Relaxed structures from a DFT study of B substituting for Si at the Σ5 (210)[001] symmetric tilt grain boundary in diamond-cubic Si

They can include metastable forms and reference structures, such as a clean host or a free molecule. Learned potentials proposed many of the starting structures, and made any amorphous part.

A periodic cell (BSi143, charge -1), relaxed in r2SCAN:
144
Lattice="8.1664 6.0868 0 -8.1664 6.0868 0 0 0 29.2771" pbc="T T T"
Si -2.724 2.878 0.02
Si 0.001 8.966 0.018
Si 2.727 2.867 0.058
Si -0.913 4.259 0.787
Si 4.544 4.261 0.795
Si 1.813 10.348 0.782
Si -7.689 6.145 1.143
Si -2.252 6.143 1.137
Si 3.198 6.141 1.133
Si 1.745 1.849 1.937
Si -0.972 7.946 1.884
Si 4.472 7.946 1.888
Si 0.358 3.624 2.625
Si -2.33 9.716 2.623
Si 3.098 9.713 2.61
Si -3.665 5.498 2.994
Si 1.773 5.493 2.979
Si 7.247 5.501 3.01
Si -5.04 7.273 3.746
Si 0.419 7.299 3.671
Si 5.869 7.301 3.675
Si -0.992 3.028 4.426
Si -3.71 9.118 4.393
Si 1.731 9.121 4.394
Si -2.383 4.89 4.909
Si 3.105 4.909 4.861
Si 0.421 11.006 4.902
Si -0.98 6.691 5.483
Si 4.476 6.728 5.501
Si -6.264 6.616 5.702
Si 0.449 2.368 6.169
Si -2.364 8.467 6.197
Si 3.144 8.573 6.183
Si 1.741 4.276 6.685
Si -0.99 10.341 6.684
Si -3.852 4.49 6.751
B -5.06 6.087 7.319
Si 0.377 6.087 7.319
Si 5.836 6.087 7.319
Si -3.852 7.685 7.887
Si -0.99 1.833 7.954
Si 1.741 7.898 7.952
Si -2.364 3.706 8.441
Si 3.143 3.601 8.455
Si 0.449 9.806 8.469
Si -6.264 5.558 8.935
Si 4.476 5.446 9.136
Si -0.98 5.483 9.154
Si 0.421 1.168 9.736
Si -2.384 7.284 9.728
Si 3.104 7.265 9.777
Si -3.71 3.057 10.244
Si 1.731 3.053 10.243
Si -0.993 9.146 10.212
Si -5.04 4.901 10.892
Si 0.419 4.875 10.967
Si 5.869 4.873 10.963
Si -3.665 6.676 11.643
Si 7.246 6.674 11.628
Si 1.772 6.682 11.658
Si -2.331 2.458 12.015
Si 3.098 2.461 12.028
Si 0.357 8.55 12.013
Si 4.471 4.228 12.749
Si 1.745 10.325 12.701
Si -0.972 4.229 12.753
Si -7.69 6.03 13.494
Si -2.253 6.032 13.5
Si 3.197 6.033 13.504
Si 4.543 7.913 13.843
Si 1.812 1.827 13.856
Si -0.914 7.916 13.851
Si 0 3.209 14.619
Si -2.725 9.297 14.617
Si 2.726 9.307 14.58
Si -1.811 1.828 15.378
Si -4.533 7.915 15.381
Si 0.917 7.927 15.366
Si -3.194 6.032 15.726
Si 2.248 6.039 15.726
Si 7.693 6.03 15.72
Si -4.478 4.23 16.467
Si 0.973 4.235 16.483
Si -1.75 10.318 16.483
Si -3.102 2.468 17.198
Si 2.345 2.468 17.205
Si -0.372 8.555 17.198
Si -7.225 6.682 17.575
Si -1.776 6.683 17.577
Si 3.664 6.683 17.579
Si -5.863 4.876 18.267
Si -0.42 4.878 18.275
Si 5.024 4.878 18.274
Si -1.743 3.058 18.991
Si 3.705 3.057 18.995
Si 0.983 9.145 18.992
Si -0.382 1.194 19.462
Si -3.101 7.28 19.464
Si 2.341 7.28 19.465
Si -4.487 5.482 20.104
Si 0.957 5.483 20.108
Si 6.401 5.483 20.107
Si -3.128 3.671 20.784
Si 2.316 3.67 20.786
Si -0.406 9.758 20.785
Si 0.965 1.804 21.309
Si -1.756 7.892 21.31
Si 3.688 7.892 21.309
Si -5.828 6.087 21.957
Si -0.384 6.087 21.957
Si 5.06 6.087 21.957
Si -1.756 4.283 22.605
Si 3.688 4.283 22.606
Si 0.965 10.37 22.606
Si -0.405 2.417 23.13
Si -3.128 8.504 23.13
Si 2.316 8.504 23.129
Si -4.486 6.692 23.81
Si 0.958 6.692 23.807
Si 6.402 6.692 23.807
Si 2.342 4.894 24.45
Si -3.1 4.894 24.451
Si -0.382 10.981 24.452
Si 0.983 3.03 24.922
Si -1.742 9.117 24.924
Si 3.705 9.118 24.919
Si -5.862 7.298 25.647
Si -0.42 7.297 25.64
Si 5.025 7.297 25.64
Si -7.224 5.493 26.339
Si -1.776 5.492 26.338
Si 3.665 5.492 26.336
Si -0.37 3.62 26.717
Si -3.102 9.707 26.716
Si 2.346 9.707 26.71
Si -1.749 1.857 27.432
Si -4.477 7.945 27.448
Si 0.974 7.94 27.431
Si -3.193 6.143 28.189
Si 2.25 6.136 28.189
Si 7.695 6.145 28.194
Si 0.918 4.248 28.549
Si -4.532 4.26 28.533
Si -1.81 10.348 28.537

A periodic cell (BSi143, charge -1), relaxed in r2SCAN:
144
Lattice="8.1664 6.0868 0 -8.1664 6.0868 0 0 0 29.2771" pbc="T T T"
Si -2.726 2.875 0.018
Si 2.722 2.874 0.027
Si -0.003 8.961 0.025
Si -0.914 4.258 0.778
Si 4.531 4.251 0.813
Si 1.811 10.344 0.78
Si -7.695 6.139 1.138
Si -2.251 6.142 1.134
Si 3.187 6.139 1.142
Si 1.749 1.853 1.892
Si -0.973 7.942 1.895
Si 4.471 7.941 1.886
Si 0.373 3.621 2.604
Si -2.342 9.697 2.647
Si 3.098 9.709 2.607
Si -3.67 5.497 2.985
Si 1.764 5.498 2.995
Si 7.233 5.488 3
Si -5.03 7.301 3.686
Si 0.396 7.302 3.703
Si 5.868 7.296 3.674
Si -0.984 3.031 4.391
Si 1.734 9.119 4.393
Si -3.692 9.096 4.451
Si -2.335 4.897 4.863
Si 3.109 4.89 4.861
Si 0.386 10.975 4.897
Si -6.364 6.686 5.55
Si -0.997 6.714 5.54
Si 4.483 6.705 5.502
Si 0.426 2.415 6.161
Si 3.137 8.539 6.178
Si -2.458 8.432 6.363
Si 1.808 4.245 6.721
Si -3.706 4.351 6.705
Si -1.017 10.315 6.693
Si 0.408 6.058 7.329
Si 5.839 6.079 7.332
Si -4.896 6.296 7.396
Si -0.962 1.803 7.967
B -3.688 7.897 7.956
Si 1.745 7.892 7.966
Si 3.287 3.46 8.421
Si -2.304 3.677 8.474
Si 0.429 9.788 8.476
Si 4.469 5.412 9.133
Si -6.354 5.522 9.116
Si -1.006 5.536 9.141
Si -2.477 7.363 9.568
Si 0.401 1.196 9.798
Si 3.111 7.244 9.779
Si -3.708 3.042 10.245
Si 1.77 3.065 10.2
Si -1.014 9.127 10.213
Si 0.42 4.886 10.93
Si -5.02 4.88 10.959
Si 5.873 4.875 10.962
Si -3.654 6.711 11.575
Si 1.769 6.681 11.659
Si 7.221 6.682 11.665
Si -2.344 2.468 12.033
Si 3.087 2.467 12.02
Si 0.353 8.548 12.009
Si -0.962 4.236 12.734
Si 4.47 4.227 12.744
Si 1.738 10.314 12.735
Si -7.692 6.032 13.508
Si -2.251 6.048 13.453
Si 3.195 6.03 13.503
Si 1.808 1.832 13.852
Si -0.914 7.919 13.851
Si 4.53 7.916 13.855
Si -0.005 3.215 14.611
Si -2.726 9.3 14.614
Si 2.712 9.296 14.606
Si -1.813 1.832 15.378
Si -4.536 7.918 15.374
Si 0.907 7.914 15.376
Si -3.196 6.031 15.694
Si 2.246 6.032 15.726
Si 7.69 6.034 15.728
Si -4.476 4.235 16.469
Si 0.97 4.23 16.481
Si -1.753 10.319 16.482
Si -3.104 2.471 17.2
Si 2.344 2.465 17.202
Si -0.38 8.552 17.201
Si -7.226 6.682 17.579
Si -1.785 6.679 17.563
Si 3.662 6.684 17.577
Si -5.865 4.877 18.268
Si -0.424 4.878 18.27
Si 5.021 4.878 18.273
Si -1.744 3.058 18.991
Si 3.701 3.057 18.993
Si 0.98 9.144 18.99
Si -0.385 1.194 19.463
Si -3.105 7.278 19.457
Si 2.339 7.28 19.463
Si -4.49 5.482 20.104
Si 0.953 5.483 20.104
Si 6.399 5.483 20.106
Si -3.131 3.671 20.783
Si 2.312 3.67 20.783
Si -0.408 9.757 20.782
Si 0.962 1.805 21.308
Si -1.759 7.89 21.305
Si 3.685 7.891 21.307
Si -5.832 6.087 21.954
Si -0.387 6.087 21.955
Si 5.057 6.087 21.955
Si -1.759 4.283 22.603
Si 3.685 4.283 22.603
Si 0.963 10.369 22.603
Si -0.409 2.417 23.127
Si -3.131 8.504 23.128
Si 2.313 8.503 23.127
Si -4.491 6.691 23.806
Si 0.955 6.691 23.805
Si 6.399 6.691 23.805
Si -3.106 4.894 24.448
Si 2.339 4.894 24.448
Si -0.384 10.981 24.448
Si 0.979 3.03 24.917
Si -1.743 9.117 24.922
Si 3.701 9.117 24.918
Si -5.868 7.296 25.64
Si -0.422 7.296 25.639
Si 5.022 7.296 25.638
Si -7.229 5.491 26.337
Si -1.781 5.491 26.334
Si 3.663 5.492 26.335
Si -0.377 3.619 26.709
Si -3.101 9.709 26.716
Si 2.342 9.706 26.708
Si -1.752 1.854 27.43
Si -4.476 7.944 27.433
Si 0.969 7.942 27.433
Si -3.197 6.142 28.186
Si 2.248 6.14 28.19
Si 7.687 6.137 28.192
Si -4.535 4.258 28.532
Si 0.912 4.256 28.534
Si -1.82 10.342 28.549

A periodic cell (BSi143, charge -1), relaxed in r2SCAN:
144
Lattice="8.1664 6.0868 0 -8.1664 6.0868 0 0 0 29.2771" pbc="T T T"
Si -2.727 2.873 0.027
Si 2.718 2.876 0.024
Si -0.01 8.966 0.032
Si -0.913 4.256 0.786
Si 4.532 4.256 0.788
Si 1.808 10.345 0.782
Si -7.693 6.144 1.135
Si -2.248 6.143 1.13
Si 3.194 6.127 1.186
Si 1.749 1.86 1.893
Si -0.984 7.948 1.903
Si 4.483 7.939 1.905
Si 0.366 3.62 2.617
Si -2.368 9.714 2.629
Si 3.101 9.707 2.605
Si -3.666 5.493 2.974
Si 7.214 5.494 2.979
Si 1.79 5.463 3.063
Si -5.015 7.299 3.676
Si 0.425 7.295 3.679
Si 5.865 7.289 3.709
Si -0.95 3.023 4.438
Si -3.735 9.134 4.425
Si 1.737 9.133 4.393
Si -2.32 4.892 4.84
Si 0.39 11.017 4.859
Si 2.967 4.811 5.071
Si 4.439 6.639 5.496
Si -0.909 6.652 5.522
Si -6.419 6.762 5.505
Si 0.567 2.629 6.217
Si -2.292 8.473 6.162
Si 3.142 8.497 6.164
Si -3.683 4.285 6.671
B 1.756 4.278 6.681
Si -0.976 10.369 6.672
Si 0.55 5.878 7.242
Si -5.048 6.096 7.306
Si 5.854 6.117 7.309
Si -0.913 1.843 7.917
Si 1.739 7.824 7.933
Si -3.738 7.947 7.945
Si 2.986 3.743 8.274
Si -2.295 3.673 8.476
Si 0.417 9.723 8.46
Si -6.404 5.47 9.136
Si -0.918 5.489 9.088
Si 4.448 5.461 9.097
Si -2.334 7.286 9.74
Si 0.388 1.198 9.776
Si 3.11 7.277 9.774
Si -3.705 3.056 10.247
Si 1.753 3.079 10.185
Si -0.987 9.143 10.245
Si 5.842 4.873 10.934
Si -5.019 4.878 10.964
Si 0.415 4.873 10.952
Si -3.654 6.686 11.637
Si 7.208 6.677 11.642
Si 1.775 6.677 11.653
Si -2.348 2.466 12.034
Si 3.103 2.478 11.989
Si 0.376 8.553 12.031
Si -0.973 4.234 12.746
Si 4.472 4.233 12.742
Si 1.75 10.32 12.752
Si -7.701 6.035 13.496
Si -2.25 6.036 13.499
Si 3.193 6.032 13.504
Si 1.81 1.837 13.824
Si -0.911 7.917 13.857
Si 4.531 7.916 13.859
Si -0.001 3.212 14.611
Si -2.726 9.299 14.612
Si 2.718 9.298 14.62
Si -1.811 1.832 15.381
Si -4.543 7.919 15.365
Si 0.908 7.916 15.384
Si -3.203 6.037 15.722
Si 2.247 6.031 15.728
Si 7.692 6.034 15.725
Si -4.475 4.233 16.485
Si 0.968 4.23 16.483
Si -1.754 10.319 16.481
Si -3.1 2.468 17.206
Si 2.342 2.465 17.199
Si -0.381 8.554 17.206
Si -7.227 6.681 17.579
Si -1.786 6.683 17.578
Si 3.662 6.683 17.58
Si -5.868 4.877 18.277
Si -0.425 4.877 18.275
Si 5.021 4.877 18.275
Si -1.744 3.057 18.998
Si 3.7 3.056 18.993
Si 0.978 9.144 18.997
Si -0.385 1.193 19.466
Si -3.107 7.28 19.466
Si 2.337 7.28 19.467
Si -4.491 5.483 20.11
Si 0.952 5.482 20.109
Si 6.397 5.482 20.11
Si -3.133 3.67 20.788
Si 2.312 3.67 20.787
Si -0.41 9.757 20.788
Si 0.962 1.804 21.312
Si -1.76 7.891 21.312
Si 3.684 7.891 21.312
Si -5.833 6.087 21.96
Si -0.389 6.087 21.961
Si 5.056 6.087 21.96
Si -1.761 4.283 22.608
Si 3.684 4.284 22.61
Si 0.962 10.37 22.608
Si -0.411 2.417 23.132
Si -3.131 8.504 23.133
Si 2.312 8.504 23.132
Si -4.491 6.692 23.809
Si 0.953 6.692 23.811
Si 6.396 6.692 23.811
Si -3.108 4.894 24.452
Si 2.339 4.897 24.458
Si -0.384 10.982 24.452
Si 0.979 3.032 24.922
Si -1.743 9.118 24.925
Si 3.699 9.117 24.924
Si -5.868 7.298 25.642
Si -0.421 7.298 25.647
Si 5.019 7.297 25.645
Si -7.227 5.492 26.338
Si -1.783 5.493 26.336
Si 3.659 5.496 26.352
Si -0.378 3.624 26.714
Si -3.102 9.71 26.715
Si 2.34 9.705 26.715
Si -1.752 1.859 27.434
Si -4.476 7.944 27.433
Si 0.968 7.94 27.446
Si -3.199 6.141 28.187
Si 2.249 6.145 28.221
Si 7.691 6.144 28.189
Si -4.535 4.256 28.536
Si 0.909 4.259 28.541
Si -1.815 10.348 28.54

A periodic cell (BSi143, charge -1), relaxed in r2SCAN:
144
Lattice="8.1664 6.0868 0 -8.1664 6.0868 0 0 0 29.2771" pbc="T T T"
Si -2.723 2.872 0.021
Si 2.721 2.875 0.018
Si -0.001 8.962 0.02
Si -0.911 4.255 0.784
Si 4.532 4.256 0.783
Si 1.812 10.344 0.778
Si -7.691 6.142 1.128
Si -2.248 6.14 1.13
Si 3.194 6.135 1.164
Si 1.752 1.857 1.887
Si -0.97 7.94 1.89
Si 4.48 7.943 1.896
Si 0.376 3.62 2.612
Si -2.346 9.705 2.607
Si 3.099 9.708 2.605
Si -3.668 5.496 2.98
Si 1.777 5.48 3.032
Si 7.22 5.494 2.974
Si -5.022 7.304 3.679
Si 0.409 7.295 3.693
Si 5.878 7.304 3.689
Si -0.961 3.039 4.418
Si -3.696 9.122 4.404
Si 1.735 9.119 4.391
Si -2.335 4.898 4.86
Si 3.09 4.87 4.938
Si 0.38 10.984 4.854
Si -6.411 6.696 5.503
Si -0.962 6.686 5.535
Si 4.482 6.691 5.504
Si 0.441 2.439 6.213
Si -2.349 8.5 6.224
Si 3.131 8.521 6.178
Si -3.698 4.321 6.699
Si -0.988 10.371 6.679
Si 1.895 4.205 6.905
Si 0.431 6.035 7.339
Si -5.043 6.159 7.348
Si 5.781 6.053 7.364
Si -0.988 1.778 7.977
Si 1.741 7.887 7.976
Si -3.852 8.106 8.031
Si -2.307 3.672 8.486
B 3.122 3.668 8.496
Si 0.4 9.762 8.485
Si 4.32 5.276 9.079
Si -6.413 5.494 9.15
Si -0.982 5.513 9.153
Si 0.434 1.255 9.785
Si 3.118 7.214 9.771
Si -2.394 7.319 9.755
Si 1.886 3.131 10.067
Si -3.716 3.023 10.244
Si -1.003 9.148 10.261
Si 0.459 4.856 10.926
Si 5.822 4.886 10.911
Si -5.021 4.866 10.963
Si 7.215 6.69 11.62
Si -3.673 6.689 11.656
Si 1.77 6.681 11.655
Si -2.343 2.469 12.031
Si 3.086 2.49 11.977
Si 0.375 8.555 12.034
Si -0.949 4.228 12.723
Si 4.481 4.231 12.738
Si 1.745 10.322 12.75
Si -7.707 6.039 13.484
Si -2.236 6.028 13.487
Si 3.198 6.03 13.498
Si 1.802 1.843 13.812
Si -0.911 7.916 13.857
Si 4.532 7.917 13.854
Si -0.003 3.213 14.605
Si -2.725 9.298 14.61
Si 2.719 9.299 14.615
Si -4.541 7.913 15.349
Si -1.811 1.833 15.376
Si 0.912 7.915 15.38
Si -3.194 6.032 15.71
Si 2.251 6.031 15.722
Si 7.692 6.034 15.716
Si -4.47 4.233 16.479
Si 0.972 4.229 16.474
Si -1.75 10.318 16.477
Si -3.099 2.467 17.201
Si 2.347 2.461 17.186
Si -0.377 8.554 17.202
Si -7.225 6.68 17.57
Si -1.782 6.681 17.57
Si 3.666 6.681 17.575
Si -5.864 4.878 18.27
Si -0.42 4.876 18.267
Si 5.025 4.876 18.269
Si -1.739 3.057 18.991
Si 3.703 3.053 18.982
Si 0.983 9.143 18.991
Si -0.381 1.192 19.459
Si -3.103 7.278 19.458
Si 2.342 7.279 19.461
Si -4.488 5.482 20.103
Si 0.957 5.481 20.101
Si 6.401 5.481 20.103
Si -3.129 3.67 20.781
Si 2.316 3.668 20.777
Si -0.406 9.756 20.781
Si 0.965 1.803 21.304
Si -1.756 7.89 21.304
Si 3.688 7.89 21.305
Si -5.829 6.086 21.953
Si -0.384 6.086 21.952
Si 5.06 6.086 21.953
Si -1.757 4.282 22.6
Si 3.688 4.281 22.6
Si 0.966 10.369 22.601
Si -0.407 2.416 23.124
Si -3.128 8.502 23.124
Si 2.316 8.502 23.124
Si -4.487 6.691 23.802
Si 0.957 6.69 23.802
Si 6.401 6.69 23.803
Si -3.103 4.893 24.445
Si 2.342 4.894 24.448
Si -0.381 10.98 24.445
Si 0.982 3.029 24.916
Si -1.74 9.116 24.917
Si 3.704 9.115 24.915
Si -5.864 7.296 25.635
Si -0.418 7.295 25.637
Si 5.024 7.295 25.637
Si -7.223 5.49 26.331
Si -1.779 5.491 26.331
Si 3.663 5.492 26.34
Si -0.376 3.621 26.707
Si -3.098 9.707 26.708
Si 2.346 9.704 26.706
Si -1.75 1.856 27.428
Si -4.473 7.942 27.428
Si 0.973 7.94 27.432
Si -3.195 6.14 28.183
Si 2.25 6.142 28.203
Si 7.694 6.14 28.182
Si -4.532 4.255 28.531
Si 0.91 4.257 28.535
Si -1.812 10.345 28.534

A periodic cell (BSi143, charge -1), relaxed in r2SCAN:
144
Lattice="8.1664 6.0868 0 -8.1664 6.0868 0 0 0 29.2771" pbc="T T T"
Si -2.725 2.875 0.033
Si 2.718 2.878 0.027
Si -0.004 8.963 0.021
Si -0.919 4.245 0.827
Si 4.533 4.259 0.78
Si 1.81 10.344 0.783
Si -7.691 6.145 1.139
Si -2.263 6.135 1.154
Si 3.207 6.146 1.151
Si 1.758 1.857 1.898
Si -0.977 7.94 1.887
Si 4.494 7.946 1.915
Si -2.349 9.706 2.604
Si 3.1 9.705 2.607
Si 0.364 3.596 2.662
Si -3.674 5.483 3.018
Si 1.77 5.485 2.981
Si 7.213 5.493 2.982
Si -5.066 7.287 3.725
Si 0.422 7.308 3.675
Si 5.901 7.317 3.712
Si -3.726 9.113 4.376
Si 1.727 9.15 4.393
Si -0.837 2.956 4.571
Si -2.289 4.833 4.853
Si 3.05 4.855 4.881
Si 0.395 11.046 4.866
Si -0.97 6.68 5.488
Si 4.461 6.661 5.485
Si -6.568 6.896 5.557
B 0.401 2.419 6.142
Si -2.322 8.499 6.153
Si 3.136 8.502 6.152
Si 1.593 4.07 6.607
Si -3.711 4.31 6.66
Si -0.982 10.374 6.661
Si 0.401 6.017 7.29
Si -5.107 6.121 7.274
Si 5.874 6.139 7.298
Si -0.827 1.882 7.734
Si 1.746 7.854 7.939
Si -3.71 7.89 7.959
Si -2.282 3.65 8.425
Si 3.096 3.675 8.415
Si 0.408 9.741 8.46
Si -6.406 5.483 9.133
Si -0.967 5.479 9.136
Si 4.483 5.489 9.102
Si 0.369 1.218 9.699
Si -2.342 7.277 9.784
Si 3.109 7.277 9.778
Si -3.683 3.049 10.219
Si 1.748 3.053 10.235
Si -0.987 9.142 10.247
Si -5.01 4.87 10.948
Si 5.853 4.879 10.944
Si 0.423 4.871 10.959
Si 7.221 6.695 11.605
Si -3.667 6.68 11.664
Si 1.777 6.679 11.658
Si -2.346 2.468 12.025
Si 3.098 2.469 12.031
Si 0.377 8.554 12.034
Si 4.475 4.234 12.748
Si 1.758 10.319 12.742
Si -0.97 4.231 12.751
Si -7.695 6.039 13.474
Si -2.246 6.032 13.51
Si 3.196 6.034 13.508
Si 1.809 1.831 13.854
Si -0.909 7.917 13.861
Si 4.534 7.919 13.853
Si -0.002 3.211 14.62
Si -2.724 9.298 14.617
Si 2.721 9.301 14.617
Si -1.812 1.829 15.379
Si -4.535 7.916 15.381
Si 0.913 7.919 15.384
Si -3.195 6.034 15.732
Si 2.249 6.034 15.731
Si 7.695 6.031 15.711
Si -4.472 4.231 16.486
Si 0.972 4.232 16.487
Si -1.749 10.32 16.483
Si -3.097 2.465 17.207
Si 2.345 2.466 17.207
Si -0.376 8.556 17.208
Si -7.225 6.681 17.575
Si -1.779 6.683 17.584
Si 3.665 6.682 17.584
Si -5.865 4.878 18.277
Si -0.42 4.878 18.279
Si 5.026 4.878 18.278
Si -1.74 3.057 18.999
Si 3.704 3.057 18.998
Si 0.982 9.145 18.999
Si -0.38 1.193 19.467
Si -3.103 7.281 19.469
Si 2.341 7.281 19.47
Si -4.488 5.484 20.111
Si 0.957 5.483 20.113
Si 6.401 5.484 20.112
Si -3.129 3.671 20.79
Si 2.316 3.671 20.79
Si -0.406 9.759 20.79
Si 0.965 1.806 21.315
Si -1.756 7.892 21.314
Si 3.688 7.892 21.314
Si -5.828 6.089 21.962
Si -0.385 6.088 21.962
Si 5.06 6.089 21.963
Si -1.757 4.285 22.611
Si 3.688 4.284 22.611
Si 0.966 10.371 22.609
Si -0.406 2.42 23.138
Si -3.128 8.505 23.133
Si 2.315 8.505 23.133
Si -4.487 6.694 23.812
Si 0.956 6.693 23.812
Si 6.401 6.694 23.814
Si -3.103 4.897 24.456
Si 2.341 4.897 24.456
Si -0.381 10.983 24.454
Si 0.981 3.035 24.933
Si -1.74 9.119 24.923
Si 3.705 9.119 24.924
Si -5.864 7.299 25.645
Si -0.421 7.298 25.645
Si 5.024 7.3 25.648
Si -7.223 5.494 26.339
Si -1.781 5.495 26.345
Si 3.662 5.495 26.344
Si -0.375 3.629 26.729
Si -3.1 9.709 26.712
Si 2.346 9.709 26.714
Si -1.75 1.86 27.44
Si -4.473 7.945 27.438
Si 0.974 7.943 27.435
Si -3.196 6.142 28.199
Si 2.25 6.145 28.203
Si 7.695 6.145 28.192
Si -4.532 4.256 28.539
Si -1.81 10.348 28.534
Si 0.903 4.265 28.566

A periodic cell (BSi143, charge -1), relaxed in r2SCAN:
144
Lattice="8.1664 6.0868 0 -8.1664 6.0868 0 0 0 29.2771" pbc="T T T"
Si -2.722 2.874 0.01
Si 2.721 2.874 0.011
Si 0.001 8.956 0.021
Si -0.91 4.256 0.772
Si 4.532 4.255 0.777
Si 1.813 10.342 0.774
Si -7.692 6.139 1.123
Si -2.246 6.141 1.129
Si 3.192 6.14 1.128
Si 1.75 1.856 1.879
Si -0.967 7.938 1.898
Si 4.473 7.942 1.878
Si 0.374 3.621 2.601
Si -2.347 9.705 2.605
Si 3.099 9.706 2.602
Si -3.665 5.492 2.98
Si 1.774 5.494 2.984
Si 7.222 5.492 2.974
Si -5.025 7.299 3.671
Si 0.417 7.294 3.706
Si 5.866 7.299 3.669
Si -0.983 3.034 4.392
Si -3.706 9.118 4.397
Si 1.748 9.121 4.4
Si -2.34 4.898 4.868
Si 3.101 4.895 4.866
Si 0.382 10.983 4.859
Si -6.405 6.697 5.502
Si 4.485 6.696 5.498
Si -0.963 6.684 5.551
Si 0.407 2.426 6.183
Si -2.331 8.506 6.199
Si 3.142 8.515 6.191
Si -3.667 4.293 6.726
Si 1.76 4.289 6.715
Si -0.972 10.373 6.698
Si -5.057 6.093 7.345
Si 5.828 6.091 7.341
Si 0.371 6.065 7.416
Si -0.976 1.812 7.994
Si -3.7 7.89 8.027
Si 1.749 7.894 7.99
Si 0.407 9.776 8.514
Si -2.279 3.698 8.551
Si 3.083 3.666 8.568
Si -6.414 5.523 9.189
Si 4.464 5.484 9.17
Si -0.821 5.411 9.383
Si 0.396 1.269 9.836
Si -2.296 7.231 9.822
Si 3.057 7.248 9.843
Si -3.73 3.033 10.279
Si -1 9.142 10.282
Si 1.58 3.267 10.362
Si -5.017 4.88 10.989
B 0.408 4.874 10.991
Si 5.854 4.881 10.989
Si 1.603 6.478 11.593
Si -3.683 6.707 11.674
Si 7.203 6.694 11.672
Si -2.312 2.521 12.043
Si 3.056 2.499 12.015
Si 0.387 8.491 12.024
Si -0.828 4.302 12.567
Si 1.736 10.288 12.745
Si 4.449 4.235 12.767
Si -7.696 6.021 13.498
Si -2.203 6.007 13.467
Si 3.142 6.041 13.45
Si 4.513 7.923 13.822
Si 1.81 1.823 13.852
Si -0.921 7.921 13.855
Si -0.01 3.243 14.533
Si -2.728 9.298 14.618
Si 2.716 9.297 14.617
Si -1.813 1.849 15.335
Si -4.523 7.895 15.367
Si 0.907 7.915 15.375
Si -3.171 6.014 15.694
Si 2.25 6.029 15.701
Si 7.685 6.048 15.716
Si 0.97 4.22 16.437
Si -4.466 4.234 16.473
Si -1.751 10.326 16.477
Si -3.092 2.466 17.178
Si 2.346 2.462 17.181
Si -0.379 8.557 17.196
Si -7.225 6.683 17.566
Si -1.775 6.676 17.56
Si 3.668 6.682 17.555
Si -0.409 4.871 18.245
Si -5.863 4.879 18.261
Si 5.021 4.879 18.265
Si -1.736 3.057 18.973
Si 3.703 3.054 18.976
Si 0.986 9.144 18.983
Si -3.102 7.277 19.446
Si 2.346 7.279 19.445
Si -0.381 1.193 19.451
Si -4.486 5.482 20.094
Si 0.962 5.479 20.085
Si 6.402 5.482 20.095
Si -3.126 3.669 20.766
Si 2.318 3.668 20.77
Si -0.405 9.757 20.772
Si 0.967 1.803 21.296
Si -1.755 7.889 21.292
Si 3.69 7.89 21.293
Si -5.828 6.086 21.944
Si -0.381 6.084 21.937
Si 5.061 6.086 21.945
Si -1.755 4.281 22.588
Si 3.69 4.28 22.59
Si 0.967 10.368 22.592
Si -0.405 2.415 23.115
Si -3.126 8.501 23.114
Si 2.318 8.502 23.113
Si -4.486 6.69 23.793
Si 0.959 6.689 23.79
Si 6.402 6.69 23.794
Si -3.101 4.892 24.434
Si 2.343 4.892 24.435
Si -0.38 10.979 24.437
Si 0.983 3.028 24.906
Si -1.739 9.114 24.907
Si 3.704 9.115 24.906
Si -5.863 7.295 25.627
Si -0.418 7.294 25.626
Si 5.025 7.295 25.627
Si -7.223 5.49 26.323
Si -1.778 5.49 26.323
Si 3.667 5.489 26.323
Si -0.375 3.617 26.698
Si -3.096 9.704 26.7
Si 2.347 9.705 26.699
Si -1.75 1.852 27.419
Si -4.472 7.94 27.42
Si 0.971 7.941 27.423
Si -3.193 6.141 28.178
Si 2.25 6.139 28.177
Si 7.693 6.136 28.176
Si -4.532 4.257 28.524
Si 0.911 4.256 28.524
Si -1.811 10.338 28.53
